## clean a-InGaZnO4 slab, surface Zn atom (bonded to 3 O, and to Cl of the adsorbate; 1.7 Å below the adsorbate-free surface's top heavy atom) beside reacted BCl3 (split into BCl2 (on O and Zn) and Cl (on Ga)), adsorbed at an areal density of 0.86/nm²
r²SCAN+rVV10 results
remark: one small patch, and a learned potential made the glass; other products may be lower
shortest bond length Zn-O: 1.90 Å
longest bond length Zn-O: 1.98 Å
bond length Zn-Cl (to the adsorbate): 2.52 Å

## hydroxylated wurtzite ZnO(0001) (5.6 bridging OH/nm²), surface Zn atom (bonded to 3 O, and to Cl of the adsorbate; 1.3 Å below the adsorbate-free surface's top heavy atom) beside intact adsorbed MoO2Cl2, adsorbed at an areal density of 0.92/nm²
r²SCAN+rVV10 results
remark: the slab has an unscreened polarization field; partly dissociated, with a bond stretched by over 18%; a bond of the surface opens
shortest bond length Zn-O: 1.93 Å
longest bond length Zn-O: 1.98 Å
bond length Zn-Cl (to the adsorbate): 2.34 Å